{"formula": "amorphous In-Zn-O with In:Zn = 1:1", "case": "In atom (bonded to 5 O; 3.98 Å from the defect) at interstitial H (charge -1; as H on metal; nearest metals In at 1.8 Å, Zn at 2.3 Å, Zn at 2.7 Å, Zn at 2.9 Å and Zn at 3.0 Å)", "xc": "LAK on r2SCAN geometries", "remark": "such values missed their lab check, which had only other elements; a learned potential made the glass; usually not the lowest form at this charge; includes a lasting rearrangement of the glass", "quadrupole coupling C_Q of ¹¹⁵In [MHz]": 201}
{"formula": "amorphous In-Ga oxide (In:Ga = 1:2)", "case": "In atom (bonded to 5 O at 2.07 to 2.18 Å), defect-free, quenched sample 1", "xc": "r2SCAN with semicore states", "remark": "such values missed their lab check, which had only other elements; a learned potential made the glass", "quadrupole coupling C_Q of ¹¹⁵In [MHz]": -266}
{"formula": "amorphous InGaZnO4 of low density (5.24 g/cm³)", "case": "In atom (bonded to 4 O and 1 H; to 6 O without the defect; 1.93 Å from the defect) at an O vacancy holding two H (charge 0; as two H on metals; the missing O was bonded to 2 In and 2 Zn; nearest metals Zn at 2.1 Å, In at 2.2 Å, Zn at 2.6 Å, In at 3.2 Å and Ga at 3.4 Å)", "xc": "HSE06 on r2SCAN geometries", "remark": "such values missed their lab check, which had only other elements; a learned potential made the glass; includes a lasting rearrangement of the glass; the sign means little, as η is near 1", "quadrupole coupling C_Q of ¹¹⁵In [MHz]": -203}
{"formula": "amorphous In-Ga-Zn-O (In:Ga:Zn = 3:1:2)", "case": "In atom (bonded to 5 O at 2.05 to 2.45 Å), defect-free quenched configuration #7", "xc": "HSE06 on r2SCAN geometries", "remark": "such values missed their lab check, which had only other elements; a learned potential made the glass", "quadrupole coupling C_Q of ¹¹⁵In [MHz]": -340}
{"formula": "amorphous In-Ga-Zn-O (In:Ga:Zn = 2:1:2)", "case": "In atom (with a share of the trapped electrons; neighbours O at 2.10, 2.23, 2.36 and 2.37 Å; nearest metal Zn at 2.81 Å; 5.36 Å from the defect) at interstitial H (charge -1; as a hydroxyl; nearest metals Ga at 2.5 Å, Ga at 2.6 Å, Zn at 2.7 Å, Zn at 2.7 Å and Zn at 3.0 Å)", "xc": "LAK on r2SCAN geometries", "remark": "such values missed their lab check, which had only other elements; a learned potential made the glass; it may ionize in a larger cell; metals trap two of the electrons, and in HSE06 such forms are almost never as stable as charge +1; includes a lasting rearrangement of the glass", "quadrupole coupling C_Q of ¹¹⁵In [MHz]": -323, "field-gradient asymmetry η": 0.58}
{"formula": "amorphous In-Ga-Zn-O (In:Ga:Zn = 1:4:1)", "case": "In atom (bonded to 4 O at 2.07 to 2.16 Å), defect-free quenched configuration #2", "xc": "r²SCAN", "remark": "such values missed their lab check, which had only other elements; a learned potential made the glass", "quadrupole coupling C_Q of ¹¹⁵In [MHz]": 200, "field-gradient asymmetry η": 0.62}
{"formula": "amorphous In-Zn oxide (In:Zn = 1:2)", "case": "In atom (bonded to 5 O; 2.75 Å from the defect) at interstitial H (charge -1; as a hydroxyl; nearest metals Zn at 2.3 Å, Zn at 2.4 Å, Zn at 2.5 Å, In at 2.8 Å and Zn at 3.0 Å)", "xc": "LAK on r2SCAN geometries", "remark": "such values missed their lab check, which had only other elements; a learned potential made the glass; metals trap two of the electrons, and in HSE06 such forms are almost never as stable as charge +1", "quadrupole coupling C_Q of ¹¹⁵In [MHz]": 80}
{"formula": "amorphous In-Ga-Zn-O (In:Ga:Zn = 3:2:1)", "case": "In atom (bonded to 6 O; 2.69 Å from the defect) at interstitial H (charge +1; as a hydroxyl; nearest metals In at 2.5 Å, In at 2.7 Å, In at 2.7 Å, In at 2.9 Å and Ga at 2.9 Å)", "xc": "HSE06 on r2SCAN geometries", "remark": "such values missed their lab check, which had only other elements; a learned potential made the glass", "quadrupole coupling C_Q of ¹¹⁵In [MHz]": -141}
{"formula": "amorphous In-Ga-Zn-O (In:Ga:Zn = 2:2:1)", "case": "In atom (bonded to 6 O; 2.95 Å from the defect) at interstitial H (charge +1; as a hydroxyl; nearest metals Ga at 2.3 Å, Zn at 2.5 Å, Zn at 2.9 Å, In at 3.0 Å and In at 3.1 Å)", "xc": "LAK on r2SCAN geometries", "remark": "such values missed their lab check, which had only other elements; a learned potential made the glass", "quadrupole coupling C_Q of ¹¹⁵In [MHz]": 177}
{"formula": "amorphous In-Ga-O with In:Ga = 1:1", "case": "In atom (bonded to 5 O; to 6 O without the defect; 2.52 Å from the defect) at an O vacancy (charge +2; the missing O was bonded to 3 In and 1 Ga; nearest metals Ga at 2.0 Å, In at 2.3 Å, In at 2.5 Å, In at 2.7 Å and In at 3.3 Å)", "xc": "r²SCAN", "remark": "such values missed their lab check, which had only other elements; a learned potential made the glass", "quadrupole coupling C_Q of ¹¹⁵In [MHz]": -104, "field-gradient asymmetry η": 0.14}
{"formula": "amorphous In-Zn-O with In:Zn = 1:5", "case": "In atom (bonded to 6 O; 3.44 Å from the defect) at interstitial H (charge -1; as a hydroxyl; nearest metals Zn at 2.3 Å, Zn at 2.3 Å, Zn at 2.6 Å, Zn at 2.7 Å and Zn at 2.9 Å)", "xc": "LAK on r2SCAN geometries", "remark": "such values missed their lab check, which had only other elements; a learned potential made the glass; it may ionize in a larger cell; metals trap two of the electrons, and in HSE06 such forms are almost never as stable as charge +1", "quadrupole coupling C_Q of ¹¹⁵In [MHz]": 214}
{"formula": "amorphous In-Zn oxide (In:Zn = 2:1)", "case": "In atom (bonded to 6 O; 3.68 Å from the defect) at an O vacancy holding two H (charge 0; as two H on metals; the missing O was bonded to 4 In; nearest metals In at 2.1 Å, In at 2.2 Å, In at 2.7 Å, In at 3.0 Å and In at 3.5 Å)", "xc": "HSE06 on r2SCAN geometries", "remark": "such values missed their lab check, which had only other elements; a learned potential made the glass; the structure isn't a minimum in HSE06", "quadrupole coupling C_Q of ¹¹⁵In [MHz]": -78}
{"formula": "amorphous In-Ga-Zn oxide (In:Ga:Zn = 4:2:3)", "case": "In atom (bonded to 5 O; 3.87 Å from the defect) at an O vacancy (charge 0; the missing O was bonded to 2 In, 1 Ga and 1 Zn; nearest metals In at 1.7 Å, Zn at 1.9 Å, In at 2.5 Å, Ga at 2.6 Å and Zn at 3.5 Å)", "xc": "r²SCAN", "remark": "such values missed their lab check, which had only other elements; a learned potential made the glass; it may ionize in a larger cell", "quadrupole coupling C_Q of ¹¹⁵In [MHz]": -262, "field-gradient asymmetry η": 0.65}
{"formula": "amorphous In-Ga-Zn-O (In:Ga:Zn = 10:1:1)", "case": "In atom (neighbours O at 2.13, 2.16, 2.19, 2.22 and 2.24 Å; H at 1.94 Å; nearest metal In at 3.18 Å; 1.94 Å from the defect) at an O vacancy holding two H (charge 0; as two H on metals; the missing O was bonded to 3 In and 1 Zn; nearest metals In at 2.1 Å, In at 2.2 Å, Zn at 2.3 Å, In at 3.1 Å and In at 3.2 Å)", "xc": "HSE06 on r2SCAN geometries", "remark": "such values missed their lab check, which had only other elements; a learned potential made the glass; the sign means little, as η is near 1", "quadrupole coupling C_Q of ¹¹⁵In [MHz]": -123, "field-gradient asymmetry η": 0.89}
{"formula": "amorphous In-Ga-O with In:Ga = 3:1", "case": "In atom (bonded to 6 O; 2.96 Å from the defect) at an O vacancy holding two H (charge +2; as one H on metal and a hydroxyl; the missing O was bonded to 1 In and 2 Ga; nearest metals Ga at 1.7 Å, Ga at 2.2 Å, In at 2.4 Å, In at 3.2 Å and Ga at 3.4 Å)", "xc": "LAK on r2SCAN geometries", "remark": "such values missed their lab check, which had only other elements; a learned potential made the glass; includes a lasting rearrangement of the glass", "quadrupole coupling C_Q of ¹¹⁵In [MHz]": 212}
{"formula": "amorphous In-Ga-Zn-O (In:Ga:Zn = 4:1:1)", "case": "In atom (bonded to 6 O; 3.77 Å from the defect) at an O vacancy holding one H (charge -1; as H on metal; the missing O was bonded to 2 In, 1 Ga and 1 Zn; nearest metals Zn at 1.8 Å, In at 1.8 Å, Zn at 2.5 Å, In at 2.7 Å and In at 3.5 Å)", "xc": "HSE06 on r2SCAN geometries", "remark": "such values missed their lab check, which had only other elements; a learned potential made the glass; it may ionize in a larger cell; metals trap two of the electrons, and in HSE06 such forms are almost never as stable as charge +1", "quadrupole coupling C_Q of ¹¹⁵In [MHz]": -175}
{"formula": "amorphous In-Ga-Zn-O (In:Ga:Zn = 2:1:3)", "case": "In atom (bonded to 5 O at 2.13 to 2.18 Å), defect-free quenched configuration #1", "xc": "r²SCAN", "remark": "such values missed their lab check, which had only other elements; a learned potential made the glass", "quadrupole coupling C_Q of ¹¹⁵In [MHz]": 176, "field-gradient asymmetry η": 0.45}
{"formula": "amorphous In-Ga-Zn oxide (In:Ga:Zn = 5:1:6)", "case": "In atom (bonded to 5 O; to 6 O without the defect; 2.13 Å from the defect) at an O vacancy (charge 0; the missing O was bonded to 4 In; nearest metals In at 1.5 Å, In at 2.1 Å, In at 2.2 Å, In at 2.6 Å and Zn at 3.7 Å)", "xc": "LAK on r2SCAN geometries", "remark": "such values missed their lab check, which had only other elements; a learned potential made the glass", "quadrupole coupling C_Q of ¹¹⁵In [MHz]": -188}
{"formula": "amorphous In-Ga-Zn-O (In:Ga:Zn = 2:1:1)", "case": "In atom (bonded to 5 O at 2.04 to 2.22 Å), defect-free quenched configuration #2", "xc": "r²SCAN", "remark": "such values missed their lab check, which had only other elements; a learned potential made the glass", "quadrupole coupling C_Q of ¹¹⁵In [MHz]": 258, "field-gradient asymmetry η": 0.86}
{"formula": "amorphous In-Ga-Zn-O (In:Ga:Zn = 3:1:1)", "case": "In atom (bonded to 5 O at 2.07 to 2.26 Å), defect-free quenched configuration #4", "xc": "LAK on r2SCAN geometries", "remark": "such values missed their lab check, which had only other elements; a learned potential made the glass", "quadrupole coupling C_Q of ¹¹⁵In [MHz]": -144}
{"formula": "amorphous In-Ga-Zn oxide (In:Ga:Zn = 2:3:1)", "case": "In atom (bonded to 6 O at 2.08 to 2.30 Å), defect-free, quenched sample 1", "xc": "LAK on r2SCAN geometries", "remark": "such values missed their lab check, which had only other elements; a learned potential made the glass", "quadrupole coupling C_Q of ¹¹⁵In [MHz]": -273}
{"formula": "am-In2O3", "case": "In atom (bonded to 6 O; 3.60 Å from the defect) at an O vacancy (charge +2; the missing O was bonded to 3 In; nearest metals In at 2.2 Å, In at 2.4 Å, In at 2.6 Å, In at 3.2 Å and In at 3.6 Å)", "xc": "r²SCAN", "remark": "such values missed their lab check, which had only other elements; a learned potential made the glass", "quadrupole coupling C_Q of ¹¹⁵In [MHz]": 218, "field-gradient asymmetry η": 0.58}
{"formula": "amorphous In-Zn oxide (In:Zn = 5:1)", "case": "In atom (bonded to 6 O; 3.58 Å from the defect) at interstitial H (charge -1; as a hydroxyl; nearest metals In at 2.4 Å, In at 2.6 Å, In at 2.6 Å, In at 2.9 Å and In at 3.0 Å)", "xc": "LAK on r2SCAN geometries", "remark": "such values missed their lab check, which had only other elements; a learned potential made the glass; it may ionize in a larger cell; metals trap two of the electrons, and in HSE06 such forms are almost never as stable as charge +1; includes a lasting rearrangement of the glass", "quadrupole coupling C_Q of ¹¹⁵In [MHz]": 139}
{"formula": "amorphous In-Ga-O with In:Ga = 1:5", "case": "In atom (bonded to 5 O; 3.74 Å from the defect) at interstitial H (charge -1; as H on metal; nearest metals Ga at 1.6 Å, In at 2.5 Å, Ga at 3.0 Å, Ga at 3.2 Å and Ga at 3.5 Å)", "xc": "r²SCAN", "remark": "such values missed their lab check, which had only other elements; a learned potential made the glass; usually not the lowest form at this charge", "quadrupole coupling C_Q of ¹¹⁵In [MHz]": 356, "field-gradient asymmetry η": 0.33}